Calculations on cubic CS2 (space group Pa-3, no. 205) with r²SCAN+rVV10 yield a relative total energy (Cmce phase taken as zero) of 1386 meV per atom.